When rhombohedral UScC<sub>2</sub> in R-3m, No. 166 is calculated with r²SCAN, the magnetization M is 0.00 μB/atom.
When cubic CsKPdI<sub>6</sub> in F-43m, No. 216 is calculated with r²SCAN, the magnetization M is 0.00 μB/atom.
We ran r²SCAN on Na2Sm3O(BO3)3 in P1 (remark: 4f moments left out) and found that its magnetization M is 0.00 μB/atom.
We ran r²SCAN on La2PI in P-3m1 and found that its magnetization M is 0.00 μB/atom.
When cubic PaCo<sub>2</sub> in Fd-3m, No. 227 is calculated with r²SCAN, the magnetization M is 0.00 μB/atom.
When tetragonal LiAl<sub>2</sub> in I4/mmm, No. 139 is calculated with GGA-PBEsol, the magnetization M is 0.00 μB/atom.
When monoclinic ordered Sr<sub>0.5</sub>Ca<sub>0.5</sub>IBr in C2/m, No. 12 is calculated with r2SCAN+rVV10, the magnetization M is 0.00 μB/atom.
When orthorhombic LuNiGe<sub>3</sub> in Cmmm, No. 65 is calculated with r²SCAN, the magnetization M is 0.00 μB/atom.
We ran r²SCAN on Cs2TlScCl6 in Fm-3m and found that its magnetization M is 0.00 μB/atom.
We ran r²SCAN on tetragonal MgIr<sub>4</sub>Al<sub>3</sub> in I4/mmm, No. 139 and found that its magnetization M is 0.00 μB/atom.
We ran HSE on IrPS in Pca21 and found that its magnetization M is 0.00 μB/atom.
We ran r2SCAN+rVV10 on hexagonal KBa<sub>2</sub>Cu<sub>3</sub>P<sub>3</sub> in P-6m2, No. 187 and found that its magnetization M is 0.00 μB/atom.